We ran hybrid DFT (HSE06) on BaBe2N2 (#140) and found that its magnetization M is 0.0 Bohr magnetons per atom.
We ran DFT (PBE) on Ba2GaGeN (#11) and found that its magnetization M is 0.0 Bohr magnetons per atom.
When Ca4AlAsS4 (#156) is calculated with DFT (r2SCAN), the magnetization M is 0.0 Bohr magnetons per atom.
When NiInCl3 (I4/mcm) is calculated with r²SCAN+U+rVV10, the magnetization M is 0.0 Bohr magnetons per atom.